Simulation summary

hybrid DFT (HSE06) gives Cr incorporated on the B sublattice (Cr_B) in zinc-blende BN (charge 0, spin 3/2, about C2v symmetry, nucleus: B with 4 N at 1.49 to 1.58 Å, 2.64 Å from the atom with the most spin, mean of 2 alike) (remark: in a test radical the isotropic part was over 25% off the all-electron value) an A(¹¹B) principal value (smallest in magnitude) of 0.93 MHz, an intermediate-magnitude principal value of A(¹¹B) of 1.42 MHz, a principal ¹¹B hyperfine coupling constant with the largest absolute value of 4.87 MHz and a core-polarization contribution to the ¹¹B isotropic hyperfine coupling constant of -0.01 MHz. hybrid DFT (HSE06) gives a B–Mg defect pair (B_C–Mg_C) in diamond (C) (charge +1, spin 1, about C3v symmetry, nucleus: B with 3 C at 1.53 Å and 1 Mg at 1.87 Å, part of the defect, 3.26 Å from the atom with the most spin) (remark: in a test radical the isotropic part was over 25% off the all-electron value) an A(¹¹B) principal value (smallest in magnitude) of -5.67 MHz, an intermediate-magnitude principal value of A(¹¹B) of -6.23 MHz, a principal ¹¹B hyperfine coupling constant with the largest absolute value of -6.23 MHz and a core-polarization contribution to the ¹¹B isotropic hyperfine coupling constant of -0.34 MHz. hybrid DFT (HSE06) predicts that a B–F defect pair (B_Si–F_O) in hafnon (HfSiO4) (charge -1, spin 1/2, about Cs symmetry, nucleus: B with 3 O at 1.44 to 1.46 Å, part of the defect and with the most spin) (remark: this charge is never the stable one; in a test radical the isotropic part was over 25% off the all-electron value) has an A(¹¹B) principal value (smallest in magnitude) of 152 MHz, an intermediate-magnitude principal value of A(¹¹B) of 153 MHz, a principal ¹¹B hyperfine coupling constant with the largest absolute value of 234 MHz and a core-polarization contribution to the ¹¹B isotropic hyperfine coupling constant of -30.5 MHz.